Task: estimate the N12 result for Ir$_{5}$Ta [#65].
Answer: N(E) within ~0.4 eV of E$_{F}$ 0.717 states/eV per atom

Q: What does PET-OMat-S (machine-learned potential) give for Cu$_{8}$Ge [#139]?
A: The polycrystalline shear modulus in the Voigt-Reuss-Hill approximation is 40.41 GPa, the VRH Young's modulus is 109.6 GPa, the elastic stiffness coefficient c$_{11}$ is 199.5 GPa, the elastic stiffness coefficient c$_{12}$ is 67.40 GPa, the elastic stiffness coefficient c$_{13}$ is 113.8 GPa and the elastic stiffness coefficient c$_{33}$ is 152.5 GPa.

Q: What does HSE12s give for the (11-20) surface of KPF6 [R-3] (7.3 Å film)?
A: The VBM depth below vacuum is 11.6 eV.

Task: estimate the DFT-HSE06 result for AlAsInP (010) [#8] (4.1 Å film).
Answer: surface energy σ 0.6 J/m2

Task: estimate the SG4 result for La2PdCuGe2 [P-6m2].
Answer: N(E) within ~0.4 eV of E$_{F}$ 0.649 states/eV per atom

Q: What does DFT (LDA) give for Ir4Sb3AsS4 [R3]?
A: The hole eff. mass (directional harmonic avg.) is 0.464 m_e.

Task: estimate the DFT (LDA) result for a $\mathrm{Cd_{Ga}}$ center in Al$_{3}$Ga$_{2}$N$_{5}$ [#44] (1 in 10) (remark: doubtful: it includes the strain energy of another functional's geometry).
Answer: energy of substitution 4.2 eV

Task: estimate the DFT-r2SCAN result for a $\mathrm{W_{Au}}$ center in NiAs-type AuSn (1 in 16).
Answer: lattice parameter a 4.336 Å, c-axis length 5.612 Å, ⟨d⟩ from the doped site to its 8 NNs 2.791 Å and relative change in mean atomic volume -0.687 %

Task: estimate the DFT-HSE06 result for a $\mathrm{Pd_{Br}}^{0}$ center in Br$_{4}$Cl$_{2}$PdRb$_{2}$ [#139] (36-atom cell, from the pure elements) (remark: doubtful: it includes the strain energy of another functional's geometry).
Answer: ΔE$_{f}$ 0.3 eV

Q: What does HSE06+BSE give for AlLaO$_{8}$Ta$_{2}$ [#3] (remark: doubtful)?
A: The lowest direct exciton binding energy is 0.862 eV, the lowest bright exciton energy is 4.627 eV and the RI at 589 nm (incl. excitons) is 2.200.

Task: estimate the DFT-r2SCAN result for a neutral C vacancy in Ti2NbCN2 [I4/mmm] (30-atom cell, from the pure elements).
Answer: ΔE$_{f}$ 0.7 eV

Task: estimate the DFT-PBEsol result for Ba$_{2}$BiI (10$\bar{1}$0) [#166] (13.1 Å film).
Answer: surface energy σ 0.6 J/m2

Task: estimate the DFT-HSE06 result for a neutral Pt vacancy in PtPd [P-6m2] (36-atom cell).
Answer: N(E) within ~0.4 eV of E$_{F}$ 1.169 states/eV per atom

Q: What does BLYP give for a neutral Zn vacancy in MnZnTi2O6 [R3] (40-atom cell, from the pure elements) (remark: doubtful: it includes the strain energy of another functional's geometry)?
A: The ΔE$_{f}$ is 1.5 eV.

Q: What does DFT-PBEsol give for VW [Imma]?
A: The volume is 14 Å³ per atom.

Task: estimate the r2SCAN+SOC result for a $\mathrm{Zn_{Pt}}^{0}$ center (site 3 of 3) in PdPt$_{5}$Zn$_{2}$ [#55] (32-atom cell).
Answer: N(E) within ~0.4 eV of E$_{F}$ 0.720 states/eV per atom

Q: What does DFT-HSE06 give for the (10-10) surface of Be3ZnCd2Se3Te3 [P31m] (18.3 Å film)?
A: The VBM depth below vacuum is 5.9 eV.

Q: What does DFT-HSE06 give for C$_{4}$MoTi$_{3}$ (100) [#139] (6.4 Å film)?
A: The N(E) within ~0.2 eV of E$_{F}$ is 0.162 states/eV per atom.

Task: estimate the DFT-r2SCAN result for Mg4TeS3 [Cm].
Answer: electron effective mass m* 0.28 m_e

Task: estimate the vdW-DF2 result for a $\mathrm{As_{Ge}}$ center in Co$_{7}$Ge$_{6}$Ti$_{4}$ [#229] (1 in 12) (remark: doubtful: it includes the strain energy of another functional's geometry).
Answer: energy of substitution 0.1 eV

Q: What does DFT-r2SCAN give for C$_{5}$Ta$_{3}$Zr$_{2}$ [#166]?
A: The lattice parameter a is 3.216 Å and the c-axis length is 39.54 Å.

Task: estimate the DFT-HSE06 result for AlRu$_{4}$Ti$_{5}$ [#123] (remark: doubtful: it includes the strain energy of another functional's geometry).
Answer: ΔE$_{f}$ -0.9 eV per atom

Q: What does DFT-HSE06 give for AuKRbSb [#11]?
A: The computed widest band gap in the vicinity of the Fermi level is 1.451 eV and the computed energy gap between occupied and unoccupied states is 1.451 eV.

Q: What does DFT-PBEsol give for Fe$_{2}$MnNi$_{2}$Pd [#99]?
A: The bulk modulus B$_{0}$ is 177 GPa.

Q: What does HLE17 give for Hg$_{3}$SSe$_{2}$ (100) [#36] (6.4 Å film)?
A: The electron affinity (EA) is 5.4 eV.

Q: What does DFT-PBEsol give for Ni$_{6}$Pd [#166]?
A: The elastic stiffness coefficient c$_{13}$ is 131.8 GPa, the elastic stiffness coefficient c$_{33}$ is 397.7 GPa, the elastic stiffness coefficient c$_{44}$ is 86.71 GPa, the maximum local spin moment is 0.718 μB, the isotropic Poisson ratio (VRH) is 0.305 and the longitudinal wave speed c$_{L}$ in a polycrystal is 6.033 km/s.

Q: What does HLE17 give for a $\mathrm{V_{Pt}}^{0}$ center (next to 5 Se and 1 Te) in a sheet of Pt$_{2}$Se$_{3}$Te (24-atom cell) (remark: doubtful)?
A: The work function Φ is 6.5 eV.

Task: estimate the TM result for La$_{2}$SbSe (11$\bar{2}$0) [#166] (11.1 Å film) (remark: doubtful: it includes the strain energy of another functional's geometry).
Answer: surface energy σ 1.0 J/m2

Q: What does DFT-r2SCAN give for a neutral Fe vacancy (14-fold site) in Fe8Zn [I4/mmm] (27-atom cell)?
A: The N(E) within ~0.4 eV of E$_{F}$ is 0.665 states/eV per atom, the degree of spin polarisation around E$_{F}$ is -52.74 %, the net spin magnetisation per cell is 60.34 μB and the maximum local spin moment is 2.884 μB.

Q: What does DFT-HSE06 give for a $\mathrm{Ti_{Sc}}$ center (11-fold site) in P$_{2}$RuSc$_{6}$ [#157] (1 in 18)?
A: The N(E) within ~0.4 eV of E$_{F}$ is 0.550 states/eV per atom.

Q: What does DFT-PBEsol give for MgN$_{5}$Ti$_{4}$ (010) [#71] (8.4 Å film)?
A: The work function Φ is 2.9 eV.

Task: estimate the DFT-HSE06 result for a $\mathrm{La_{Ti}}$ center in rutile titania [#136] (6.25% La).
Answer: computed widest band gap in the vicinity of the Fermi level 3.315 eV and computed energy gap between occupied and unoccupied states 0.000 eV
In the lab, undoped TiO2 (rutile, P42/mnm) shows a band gap of 3.05 eV (approximate).